First-principles data

[DFT-r2SCAN] As (Im-3m, no. 229): density of states within about 0.4 eV of the Fermi level = 0.498 states/eV per atom
[DFT-r2SCAN] CaIn2Si2 (P4mm), +2% biaxial strain in the (001) plane, other dimensions held: density of states within about 0.2 eV of the Fermi level = 0.179 states/eV per atom, energy relative to the unstrained cell = 7.546 meV/atom, mean in-plane stress, positive in tension = 2.076 GPa
[DFT-PBE] Ag2Cu3AuSn2 (Pm, no. 6): formation energy = 0.04 eV/atom
[MACE-MPA-0 (machine-learned potential)] Sc2PbSnO6 (R3): bulk modulus = 138 GPa